Computed values

| Crystal | Case | Theory | Remark | Solute contribution to the specific grain boundary resistance [fΩ m²] | Resistance-area product [fΩ m²] | Average reflection probability R [%] | Areal Landauer conductance [×10¹⁵ S/m²] |
|---|---|---|---|---|---|---|---|
| O solute at the Σ9 (114)[1-10] STGB in bcc Mo | interstitial occupancy, solute areal density of 1.19×10¹⁴ cm⁻² | LAK + Landauer transport | the same calculation in r2SCAN missed its lab check on pure metals' clean boundaries | 0.093 | 1.05 | 55.4 | 0.5283 |